Calculated properties

Formula	Symmetry	Theory	κL (Slack, 300 K) [W/mK]
α-lead tin tetrafluoride	-	Slack's formula on r2SCAN+rVV10's elastic constants	0.3
monoclinic Rb2TaAgPo4	C2, #5	Slack's formula on r2SCAN+rVV10's elastic constants	0.2
cubic NaIn2AlF6	Fm-3m, #225	Slack's formula on PBEsol's elastic constants	0.4
orthorhombic BeCN2	Cmc2_1, #36	Slack's formula on r2SCAN's elastic constants	13.0